DFT results

With HSE06 (partly with r²SCAN force constants) + T-matrix and Boltzmann transport, we obtain for an O_{C} center in 4H-silicon carbide (4H polytype, hexagonal (h) C site, charge +2, no free-carrier scattering, 1e20 defects/cm³, averaged over directions) (remark: the same calculation in r2SCAN missed its lab check on dopants that give free carriers; the defect's scattering is probably a little low) a lattice contribution to the thermal conductivity at 200 K of 458 W m⁻¹ K⁻¹, a lattice contribution to the thermal conductivity at 400 K of 185 W m⁻¹ K⁻¹ and a lattice contribution to the thermal conductivity at 600 K of 121 W m⁻¹ K⁻¹.